the gas-phase reaction Ru(C2H5)Cp(CO) + Si(NH2)(OSiH3)3 → RuH(NHSi(OSiH3)3)(C2H5)Cp(CO) (second reactant: a molecular model of an amino group on oxide; surface modeled: silicon oxynitride) was studied in transition-state theory with Eckart tunneling on PBE0-D3(BJ)//ωB97X-D3(BJ) (remark: not checked against measurements), where its log10 rate constant (cm3 molecule-1 s-1, 100 °C, high-P limit) equals -26.1, its log10 rate constant (cm3 molecule-1 s-1, 200 °C, high-P limit) equals -24.3, its log10 rate constant (cm3 molecule-1 s-1, 300 °C, high-P limit) equals -23.2 and its log10 rate constant (cm3 molecule-1 s-1, 400 °C, high-P limit) equals -22.3.
Within RPBE, Mg diffusion along the Σ3 (112)[1-10] symmetric tilt grain boundary in fcc Cu (remark: the same calculation in r2SCAN missed its lab check) is found to have an activation energy for migration of the Mg–vacancy pair on Cu sites along [1-10] of 0.47 eV, an activation energy for migration of the Mg–vacancy pair on Cu sites along [11-1] of 0.89 eV, an E_m(Mg_i) along [1-10], interstitial or interstitialcy of 0.64 eV and an E_m(Mg_i) along [11-1], interstitial or interstitialcy of 0.85 eV.
The reaction SiH2Cl* → SiH2* + Cl* (decomposition of an adsorbed fragment; the group's Cl moves to a surface Ge atom that is three or more bonds from its site, and its Si atom bonds to a surface Ge atom that is two bonds from its site) at the two atoms of one dimer (Ge-SiH2Cl and Ge-Cl) on otherwise clean Ge(001) surface in its 2×1 reconstruction under −3.0% in-plane strain (2.41 nm² cell) was studied in HSE06-D3(BJ)//r2SCAN+rVV10 (remark: not checked against measurements; a state with two lone dangling bonds may have a lower, spin-polarized form; other bonds change too; the reference surface relaxed to a lower form), where its reaction energy, E(products) − E(reactants) equals 0.64 eV.
A Zn atom (bonded to 4 O; 2.89 Å from the defect) at interstitial H (charge -1; as a hydroxyl; nearest metals Ga at 2.2 Å, Ga at 2.5 Å, Zn at 2.6 Å, Zn at 2.6 Å and Zn at 2.9 Å) in amorphous ternary oxide containing gallium and zinc in a mole ratio of 1 to 5 was studied in r²SCAN (remark: such values missed their lab check; a learned potential made the glass; it may ionize in a larger cell; metals trap two of the electrons, and in HSE06 such forms are almost never as stable as charge +1), where its ⁶⁷Zn quadrupole coupling constant (C_Q) equals -20.6 MHz and its electric-field-gradient (EFG) asymmetry η equals 0.64.